Simulation summary

yttrium rhodium hydride (YRhH₃) (space group Cmcm, no. 63); PBEsol; crystal density: 6.64 g/cc; N(E_F): 0.11 per eV per atom
MgHCl (space group Pnma); r²SCAN; magnetization M: 0.00 μB/atom
LiMgInTeO₆ (space group R3, no. 146); HSE06; V/N: 11.0 A^3/atom
KGe₃TaO₉ (space group P6̄c2, no. 188); r²SCAN; maximum electromechanical coupling coefficient k_t²: 0.0 %; highest longitudinal piezoelectric charge constant: 0.7 pC/N; maximum longitudinal piezoelectric constant e_33: 0.06 C/m2; largest thin-film transverse piezoelectric coefficient e31,f: 0.07 C/m2; g_33,max: 9.0 mV m/N; maximum piezoelectric energy-harvesting FOM (e31,f)²/(ε_0ε_r): 0.1 GPa
silver scandium gallium fluoride (Ag₂ScGaF₁₂) (space group P1̄, no. 2); r2SCAN+rVV10; magnetization M: 0.00 μB/atom
yttrium tin selenide (Y₂SnSe) (space group R3̄m, no. 166); r²SCAN; crystal density: 5.70 g/cc; formation energy ΔE_cp relative to the most competing phases: 33 meV/atom; cohesive energy (E_coh): 4.95 eV atom⁻¹; N(E_F): 0.23 per eV per atom
thallium manganese rhenium chloride (Tl₂MnReCl₆) (space group I4/m, no. 87); r2SCAN+rVV10; crystal density: 6.16 g/cc; cohesive energy (E_coh): 3.36 eV atom⁻¹; N(E_F): 0.341 per eV per atom
yttrium titanium boride (YTi₃B₂) (space group P6/mmm, no. 191); PBEsol (remark: the magnetic order is undecided); magnetization M: 0.08 μB/atom